Computed values

With r2SCAN meta-GGA, we obtain for a rhombohedral Tl2MgNiAl14F48(10-14) slab [R3m] (remark: may be polar) an E_surf of 0.8 J/m^2. With r2SCAN meta-GGA, we obtain for a cubic CaLaIn6(111) slab [Fm-3m] an E_surf of 0.7 J/m^2. Calculations on the (100) surface of Ca6La6ScGa6Al6Hf6SbO48 [P1] with r2SCAN meta-GGA (remark: may be polar) yield an E_surf of 1.4 J/m^2. Calculations on the (110) surface of Pb2TiO6 [P42/mnm] with r²SCAN+U yield an E_surf of 0.9 J/m^2. Calculations on a tetragonal Rb3Zn4As4Br(001) slab [P4/mmm] with r2SCAN meta-GGA yield an E_surf of 0.3 J/m^2. With r2SCAN meta-GGA, we obtain for a monoclinic RbTeO3(11-2) slab [C2/c] an E_surf of 0.2 J/m^2. With r2SCAN meta-GGA, we obtain for the (20-21) surface of YAs [P63/mmc] an E_surf of 1.1 J/m^2. With r²SCAN+rVV10, we obtain for a cubic Pb4Bi3(110) slab [I-43d] an E_surf of 0.5 J/m^2. With DFT-LDA, we obtain for a monoclinic Mo3C2(131) slab [C2/m] an E_surf of 2.1 J/m^2. Calculations on a tetragonal Mo10Re3Al(107) slab [P4/mmm] with r2SCAN meta-GGA yield an E_surf of 3.0 J/m^2. With r2SCAN meta-GGA, we obtain for a hexagonal MgCo6Si6(10-10) slab [P6/mmm] (no spin) an E_surf of 2.0 J/m^2. Calculations on a cubic MgCu3(211) slab [Pm-3m] with r2SCAN meta-GGA yield an E_surf of 1.4 J/m^2.